DFT results

According to DFT-LDA, the (112̄0) surface of In₅As₄Sb (R3m) (4.4 Å film) has an E_vac − E_CBM of 3.78 eV.

At the WC level, YScIn₂N₄ (Pmm2) shows a m_e* of 0.20 m₀.

According to DFT-LDA, a (100) slab of TaTiSi₂ (about 10 Å thick (on the ordered crystal's own axes), with W for the outermost Ti) (remark: doubtful) has a density of states within about 0.2 eV of the Fermi energy of 0.740 states/eV per atom.

At the optB88-vdW level, the (010) surface of InGaAlP₃ (Imm2) (8.0 Å film) (remark: doubtful: it includes the strain energy of another functional's geometry) shows a surface energy σ of 0.90 J/m^2.

At the PBE+D3(BJ) level, Se5S (C2) shows a calculated bandgap energy of 0.68 eV.

According to DFT-LDA, a neutral Ga vacancy (site 1 of 3) in InGa3Se4 (P3m1) (under -1% of biaxial strain in the (0001) plane, 32-atom cell, from the pure elements) (remark: doubtful: it includes the strain energy of another functional's geometry) has a defect formation enthalpy ΔH_f of 2.49 eV.

At the GGA-PBEsol level, PtPdGeSi (Pm) shows a density of states within about 0.4 eV of the Fermi energy of 0.278 states/eV per atom.

According to WC, the (0001) surface of Ru₂Ir (P3̄m1) (19.7 Å film) has a density of states within about 0.2 eV of the Fermi energy of 1.103 states/eV per atom.

At the GGA-PBE level, a neutral Nb-on-Ti antisite in TiNbN2 (P-6m2) (36-atom cell) shows a mean radial displacement of the defect's first coordination shell (positive outward) of 0.014 Å and a largest displacement magnitude among host-lattice atoms of 0.017 Å.

According to GGA-PBEsol, Cu substituting for Mg (site 2 of 2) in Mg3B2O6 (Pnnm) (1 in 12) has a net spin magnetization integrated over the cell of 1 μ_B and a highest spin magnetic moment among all atomic sites of 0.577 μ_B.

At the r²SCAN level, Pd3Bi2Se2 (C2/m) (remark: doubtful: it includes the strain energy of another functional's geometry) shows a formation energy from the elements of -0.38 eV/atom.

At the DFT-LDA level, neutral Ge_S in a sheet of Ge₂SSe (36-atom cell) (remark: doubtful: the moment doesn't fit the electron count, so bands are partly filled on this k-mesh) shows a net spin magnetization integrated over the cell of 1.435 μ_B and a highest spin magnetic moment among all atomic sites of 0.232 μ_B.